Calculated properties

1. cubic BAs, (V_B + Be_B) complex, in its lowest form at each charge: HSE06 (remark: the spin is unsure; not checked against measurements) ΔE^f (q = 0, hydrostatic, ΔV/V0 = +1.5%) -50 meV, formation enthalpy change of the defect in charge state 0 with uniaxial loading along [110] to -1% strain, preferred orientation -128 meV, formation enthalpy change of the defect in charge state 0 with uniaxial loading along [110] to +1% strain, preferred orientation -79 meV